According to rev-vdW-DF2, a V_Mo substitution paired with a neighbouring Te vacancy in unsupported monolayer 2H-MoTe2 (remark: not checked against measurements) has a formation energy when neutral (from bcc V, bcc Mo and solid Te) of 2.81 eV.
At the DFT-HSE06 level, substitutional NH on the S site in a freestanding 2H-MoS2 monolayer (remark: not checked against measurements) shows a formation energy when neutral (from N2 gas, H2 gas and α-S) of 0.28 eV.
At the rev-vdW-DF2 level, S-substitutional Au in freestanding ML 1T-HfS2 (remark: depends on the cell's size; a lower bound, as the guest's own compounds aren't counted; not checked against measurements) shows an E^f(q = 0) at the Hf-rich limit, Au chemical potential set by bulk fcc Au of 0.16 eV and an E^f(q = 0) at the S-rich limit, Au chemical potential set by bulk fcc Au of 2.52 eV.
According to r2SCAN+rVV10, Sn-substitutional Si in freestanding ML 1T-SnS2 (remark: a lower bound, as the guest's own compounds aren't counted; not checked against measurements) has a defect formation energy in the neutral charge state, Sn-rich limit, bulk diamond-cubic Si as the Si reservoir of 0.04 eV and a defect formation energy in the neutral charge state, S-rich limit, bulk diamond-cubic Si as the Si reservoir of -1.34 eV.
At the DFT-HSE06 level, Br on Se's site in free-standing monolayer 2H-WSe2 (remark: not checked against measurements) shows a neutral formation energy referenced to solid Br and solid Se of 1.94 eV.
According to rev-vdW-DF2, S-substitutional Cl in freestanding ML 1T-PtS2 (remark: a lower bound, as the guest's own compounds aren't counted; not checked against measurements) has an E^f(q = 0) at the Pt-rich limit, Cl chemical potential set by gaseous Cl2 of 0.01 eV and an E^f(q = 0) at the S-rich limit, Cl chemical potential set by gaseous Cl2 of 0.51 eV.
At the rev-vdW-DF2 level, S-substitutional Br in freestanding ML 1T-ZrS2 (remark: depends on the cell's size; a lower bound, as the guest's own compounds aren't counted; not checked against measurements) shows a zero-charge defect formation energy, zirconium-rich growth conditions, solid Br as reference phase of -2.27 eV and a zero-charge defect formation energy, sulfur-rich growth conditions, solid Br as reference phase of 0.08 eV.
According to r2SCAN+rVV10, h-BN (monolayer, free-standing), defect: P_B (remark: depends on the cell's size; not checked against measurements) has a formation energy when neutral (from black P and α-B) of 3.01 eV.
At the r2SCAN+rVV10 level, Ag-for-Pd substitution in suspended single-layer penta-PdSe2 (remark: a lower bound, as the guest's own compounds aren't counted; not checked against measurements) shows an E^f(q = 0) at the Se-rich limit, Ag chemical potential set by bulk fcc Ag of 0.71 eV and an E^f(q = 0) at the Pd-rich limit, Ag chemical potential set by bulk fcc Ag of 1.22 eV.
At the r2SCAN+rVV10 level, Pt-substitutional Rh in freestanding ML 1T-PtSe2 (remark: not checked against measurements) shows a formation energy when neutral (from fcc Rh and fcc Pt) of 0.60 eV.
At the r2SCAN+rVV10 level, free-standing InSe monolayer with As at the Se site (remark: a lower bound, as the guest's own compounds aren't counted; not checked against measurements) shows a zero-charge defect formation energy, indium-rich growth conditions, solid As as reference phase of 0.71 eV and a zero-charge defect formation energy, selenium-rich growth conditions, solid As as reference phase of 1.90 eV.
According to rev-vdW-DF2, substitutional CH on the Se site in a freestanding 2H-MoSe2 monolayer (remark: a carrier spreads over the cell; not checked against measurements) has a formation energy when neutral (from graphite, H2 gas and solid Se) of 2.27 eV.
At the DFT-HSE06 level, a vacancy of S beside a vacancy of S across the layer in free-standing monolayer 2H-WS2 (remark: not checked against measurements) shows a formation enthalpy of the neutral defect relative to α-S of 5.94 eV, a neutral defect formation energy (W-rich) of 3.20 eV and a neutral defect formation energy (S-rich) of 5.94 eV.
At the rev-vdW-DF2 level, Bi on Cl's site in free-standing monolayer BiOCl (remark: not checked against measurements) shows a formation energy when neutral (from solid Bi and Cl2 gas) of 4.21 eV.
According to DFT-HSE06, H atom adsorbed on the surface of a freestanding 1T-ZrSe2 monolayer (remark: depends on the cell's size; not checked against measurements) has a formation energy of the neutral defect relative to gas-phase H2 of 1.02 eV.
At the rev-vdW-DF2 level, the inner-site W_N defect in an isolated WSi2N4 monolayer (remark: not checked against measurements) shows a formation energy when neutral (from bcc W and N2 gas) of 8.12 eV.